Computed values

adsorbate-free Mo (110) facet, C atom (bonded to H, N and C, and to Mo of the surface; one of 2 alike) of intact adsorbed pyrrole, adsorbed at an areal density of 0.89/nm²; PBEsol ΔSCF on r²SCAN+rVV10 geometries (remark: not checked against measurements); core-level C 1s binding-energy shift (relative to C bonded to H, N and C in gaseous pyrrole, after adding the adsorbate-free surface's work function) -1.20 eV
MoCl adsorbed on the Si-terminated (112) surface of tetragonal MoSi2 precovered with Si at 7.3 nm⁻², slab area 1.24 × 10⁻¹⁴ cm² per cell; rev-vdW-DF2 (remark: this method missed its lab check on clean surfaces; the surface itself rearranges; the layer rearranges into a higher form than its reference, and a lower one may exist; the search may have missed a lower arrangement of the layer); reaction energy of formation from solid molybdenum, gaseous HCl and gaseous H2 -1.53 eV; shift in adsorption energy vs. the clean surface (positive if weaker) -0.11 eV
adsorbate-free W (110) facet, Cl atom (bonded to 3 W of the surface; one of 3 alike) of reacted MoCl5 (split into Cl2Mo (on W) and 3 × Cl (on W)), adsorbed at an areal density of 0.88/nm²; RPBE ΔSCF on r²SCAN+rVV10 geometries (remark: its lab check passed, but had no case like this; other products may be lower); BE(Cl 2p3/2) relative to the Fermi edge with single-line experimental calibration 199.50 eV
Ru(0001), with a quarter layer of O in hcp hollows (2×2), surface O atom (bonded to 3 Ru, and to Al of the adsorbate; 0.2 Å above the adsorbate-free surface's top heavy atom) beside reacted AlMe3 (split into C2H6Al (on O and Ru) and CH3 (on Ru)), coverage 0.99 per nm²; RPBE ΔSCF on r²SCAN+rVV10 geometries (remark: its lab check passed, but had no case like this; other products may be lower); BE(O 1s) relative to the Fermi edge with single-line experimental calibration 530.67 eV
monoclinic ZrO2 (P21/c, monoclinic), Co dopant on a Zr site, lowest-energy configuration for each charge state; DFT-HSE06 (remark: the supercell may bias an open shell's anisotropy; not checked against measurements); hydrostatic strain-induced shift in formation energy for charge state q = 0 at ΔV/V = -1.5% -31 meV; hydrostatic strain-induced shift in formation energy for charge state q = 0 at ΔV/V = +1.5% 34 meV; E_form(ε_biax = -2%) − E_form(ε_biax = 0), (001) plane, q = 0 -212 meV; E_form(ε_biax = +2%) − E_form(ε_biax = 0), (001) plane, q = 0 156 meV; formation energy change ΔE_form of the defect in charge state 0 (uniaxial stress ∥ [100], -1% strain) -7 meV; formation energy change ΔE_form of the defect in charge state 0 (uniaxial stress ∥ [100], +1% strain) 7 meV
amorphous 3:1:1 indium-gallium-zinc oxide, O atom (bonded to 3 In and 1 Ga; 3.78 Å from the defect) at an O vacancy holding one H (charge -1; as H on metal; the missing O was bonded to 2 In and 1 Zn; nearest metals In at 1.6 Å, In at 2.1 Å, In at 2.2 Å, Zn at 2.6 Å and Zn at 3.1 Å); DFT-r2SCAN (remark: not checked against measurements; a learned potential made the glass; it may ionize in a larger cell; metals trap two of the electrons, and in HSE06 such forms are almost never as stable as charge +1; without the cell's charged background, about 0.2 eV higher per unit of positive charge; with the core hole its sign may differ); initial-state oxygen 1s core-electron binding energy minus its mean value in the film without defects -0.01 eV; ΔE_B(O 1s, initial state) with respect to the same site in the defect-free cell -0.16 eV
gaseous TaH2F3, name: trifluorodihydridotantalum; ωB97M-V//ωB97X-D3(BJ); contribution of tantalum 5d atomic orbitals to the molecular orbital holding the excess electron in the relaxed anion 77 %; contribution of hydrogen 1s atomic orbitals to the molecular orbital holding the excess electron in the relaxed anion 8 %; contribution of tantalum 6s atomic orbitals to the molecular orbital holding the excess electron in the relaxed anion 7 %; fraction of the relaxed anion's excess-electron orbital outside the occupied free-atom shells 4 %; RMS radius of the excess-electron orbital in the relaxed anion 1.5 Å
β-Ga2O3 (C2/m, monoclinic), Ge interstitial migration, path: the lowest for long-range travel along one line, charge +2; DFT-HSE06 (remark: a rival form or path lies close; not checked against measurements); activation volume for migration (positive when the barrier increases with pressure) -2.5 Å^3; strain derivative of the migration barrier for biaxial strain in the (001) plane (tensile positive) 104 meV/%; dE_m/dε (uniaxial stress ∥ [100], tensile ε > 0) 3 meV/%
C on Se's site in free-standing monolayer 1T-SnSe2; dielectric-dependent range-separated hybrid r²SCAN (remark: depends on the cell's size; the same atoms are lower as another defect; such values missed their lab check); acceptor ionization energy (0/-) 1.78 eV; acceptor level (0/-) below E_c 0.58 eV; Fermi-level position of the 0/-1 charge-state transition, with the vacuum level as zero -5.27 eV
α-cristobalite SiO2(101) surface with 4.9 single silanol groups per nm², band of the O-H stretch of weakly hydrogen-bonded OH bonded to Si (one mode per cell) at the reacting site before the step O-H* + InMe3 → O-InMe2* + CH4, computational cell 1.6 nm² in area; DFT-PBEsol (remark: such values missed their lab check in r2SCAN+rVV10); band position (harmonic approximation) 3493 cm^-1
SiO* ⟶ O* + Si* dissociation on the Si-terminated (10-12) facet of NbSi2; harmonic transition-state theory on optB88-vdW//rev-vdW-DF2 (remark: the same calculation in rev-vdW-DF2 missed its lab check on barriers; the surface itself rearranges); log10 k_f(200 °C) in s⁻¹ 10.1; log10 k_f(300 °C) in s⁻¹ 10.6; log10 k_f(400 °C) in s⁻¹ 10.9; log10 of the site-normalized backward rate constant in s⁻¹ at unit coverages, 300 °C 7.0; base-10 logarithm of the reactive sticking coefficient at 300 °C 0.0
reaction SiCH3* + H* → CH4* + Si* on Co(0001); optB88-vdW//rev-vdW-DF2 (remark: not checked against measurements); energy change of the surface reaction, each species adsorbed on its own 0.67 eV
amorphous 5:1:3 indium-gallium-zinc oxide, O atom (bonded to 3 In and 1 Zn; 3.23 Å from the defect) at an O vacancy (charge 0; the missing O was bonded to 4 In; nearest metals In at 1.7 Å, In at 1.9 Å, In at 2.1 Å, In at 2.6 Å and Zn at 3.2 Å); HSE06 on r²SCAN geometries (remark: such values missed their lab check; a learned potential made the glass; it may ionize in a larger cell); ¹⁷O quadrupolar coupling constant C_Q 2.26 MHz
IrH2⁺ + Cl + 2e⁻ channel in electron ionization of gaseous IrH2Cl; ωB97M-V//ωB97X-D3(BJ) (remark: not checked against measurements); thermodynamic threshold energy at 0 K 12.15 eV
wurtzite Al0.67Sc0.33N with Lu on 12.5% of the cation sites, stress-free, one quasi-random Al26Sc16Lu6N48 cell; DFT (LDA); piezoelectrically stiffened longitudinal sound velocity along the c axis 7.12 km/s
gaseous IrCl2Br2, name: dibromodichloroiridium; ωB97M-V//ωB97X-D3(BJ) (remark: not checked against measurements); anion vertical electron detachment energy (VEDE) 4.89 eV
cleavage of the Y–O bond by aqueous F⁻ in the YCl2(H2O)-OY(OH)2(H2O) cluster model of Y2O3, 3 additional explicit water molecules, 1 M etchant, pathway in which the metal first binds the incoming group; r²SCAN-D4/SMD//B3LYP-D4 (remark: this method missed its lab check; includes the metal's uptake of water; the metal may hold too few waters; forms with a further bridge, which can be much lower, were left out); Gibbs free energy of the reactant complex relative to the separated reactants at 25 °C -90.8 kJ mol⁻¹; relative Gibbs energy of TS1 (Y-F formation, 25 °C, separated reactants taken as zero) -62.4 kJ mol⁻¹; ΔG of the intermediate vs. separated reactants (bond intact, new ligand other than H2O on the metal, 25 °C) -103.6 kJ mol⁻¹; G(TS2) − G(separated reactants) for the Y–O bond-breaking step at 25 °C -57.3 kJ mol⁻¹; Gibbs free energy of the product complex relative to the separated reactants at 25 °C -63.2 kJ mol⁻¹
3C-SiC (F-43m, cubic), B–vacancy defect pair (B(C)–V(C)), at the energy minimum of the migration path; DFT-r2SCAN (remark: not checked against measurements); relaxation volume for q = +1, E_F at the VBM 4.4 Å^3; relaxation volume ΔV_rel of the +1 charge state, Fermi energy at the conduction band edge 3.9 Å^3
gas-phase reaction PH2(NH2) → PH + NH3; PBE0-D3(BJ); magnitude of the imaginary vibrational frequency at the first-order saddle point 1585 cm^-1; d(P-H) of the breaking bond in the transition state 1.591 Å; d(P-N) of the breaking bond in the transition state 1.923 Å; R_TS(N-H) for bond formation 1.276 Å
amorphous HfO2 on amorphous In2O3, O atom (bonded to 4 In at 2.13 to 2.34 Å; 1.0 Å into the amorphous In2O3 from the interface) in a stack; DFT-HSE06 (remark: one small model of the interface); O IAO charge (ground state) -0.80 e
amorphous 2:3:1 indium-gallium-zinc oxide, In atom (bonded to 6 O; 3.46 Å from the defect) at interstitial H (charge +1; as a hydroxyl; nearest metals Ga at 2.6 Å, In at 2.6 Å, Ga at 2.7 Å, In at 2.8 Å and In at 3.0 Å); LAK on r²SCAN geometries (remark: such values missed their lab check, which had only other elements; a learned potential made the glass; the sign means little, as η is near 1); ¹¹⁵In nuclear quadrupole coupling constant (C_Q) -209 MHz
Si(SiH3)2⁺ + H + 2e⁻ channel in electron ionization of gaseous SiH(SiH3)2; B2GP-PLYP-D3(BJ)//ωB97X-D3(BJ) (remark: not checked against measurements); thermodynamic threshold energy at 0 K 10.79 eV
ScCp3 adsorbed on Sc/Si-terminated ScSi(010) (axes c < a < b); rev-vdW-DF2 (remark: this method missed its lab check); energy of adsorption (negative = exothermic) -1.57 eV; reaction energy of formation from solid scandium, gaseous CH4 and gaseous H2 13.12 eV
L12 ScAl3, Cr dopant on a Sc site; RPBE (remark: not checked against measurements); one third of the trace of the isotropic elastic dipole tensor, Tr(P)/3 (positive if the defect expands the lattice) -4.1 eV
gas-phase dissociation HfCp(NMe2) → HfCp + NMe2; r²SCAN-D4//ωB97X-D3(BJ) (remark: not checked against measurements); BDE at 0 K 3.76 eV
corundum (Al2O3), N–vacancy defect pair (N(O)–V(O)), charge 0, spin 1/2, about C1 symmetry, nucleus: O with 4 Al at 1.88 to 2.00 Å, 1.94 Å from the atom with the most spin; DD-PBE0 on HSE06 geometries; a_iso(¹⁷O) -29.3 MHz; anisotropic ¹⁷O hyperfine coupling constant b (A∥ = a + 2b) -4.42 MHz; quadrupolar coupling constant χ of oxygen-17 2.95 MHz; net spin within the atom's Voronoi cell 0.030 electrons
polar orthorhombic (Pca21) HfO2 with Y on 6.25% of the cation sites, Ti on 3.12% of the cation sites and compensating vacancies on 1.56% of the O sites, stress-free, one quasi-random Hf29Y2TiO63 cell, single domain, axis 1 the long one and 3 along the polarization as counted from fluorite; DFT-PBEsol (remark: not checked against measurements); piezoelectric modulus e33 -1.17 C/m²; piezoelectric modulus e31 -1.46 C/m²; piezoelectric modulus e32 -1.29 C/m²; piezoelectric modulus e15 -0.16 C/m²; piezoelectric modulus e24 0.71 C/m²
bixbyite Sc2O3, Mg interstitial; DFT-HSE06 (remark: a lower state may be missing; the carriers may be the host's own; the host's gap may be too narrow; this method missed its lab check); double donor level (2+/+) above E_v 4.85 eV; double donor level (2+/+) below E_c 0.87 eV; donor level (+/0) above E_v 5.14 eV; donor ionization energy (+/0) 0.59 eV
Si4O5N2 on a Si(001) substrate, Si dangling bond (backed by three Si, a centre of the Pb family) near the interface, 0.9 Å into the Si from interface 1, total charge 0, reaction: Si-H → bare Si + H on a nearby anion; DFT-r2SCAN (remark: one path at one site in one model; the same calculation in HSE06 missed its lab check); forward activation energy 1.98 eV; energy of the transition state relative to the final state 0.67 eV; ΔE_rxn 1.31 eV
an isolated pair of neutral B and Ni atoms, lowest electronic state found, spin-unrestricted; scalar-relativistic r²SCAN; mean-square total spin ⟨S²⟩ at a distance of 0.8 Å 0.76; mean-square total spin ⟨S²⟩ at a distance of 0.9 Å 0.76; mean-square total spin ⟨S²⟩ at a distance of 1 Å 0.76; mean-square total spin ⟨S²⟩ at a distance of 1.1 Å 0.76; mean-square total spin ⟨S²⟩ at a distance of 1.2 Å 0.76; mean-square total spin ⟨S²⟩ at a distance of 1.3 Å 0.76
Al3Ti (I4/mmm, tetragonal), Mo dopant on an Al site, lowest of the nonequivalent sites, elemental-reference or zero-vacancy-energy bounds for the rich limits, equilibrium with other compounds disregarded; optB86b-vdW on r²SCAN geometries (remark: not checked against measurements); solution energy of Mo under Ti-rich conditions, relative to bulk Mo 0.42 eV; solution energy of Mo under Al-rich conditions, relative to bulk Mo 0.95 eV
the gas-phase protolysis WH2Cp2 + CH3OH → WH(CH3O)Cp2 + H2; r²SCAN-D4//ωB97X-D3(BJ) (remark: the same calculation in ωB97M-V missed its lab check on activation energies); activation enthalpy at 298 K relative to the separated reactants on the singlet surface 200.6 kJ mol⁻¹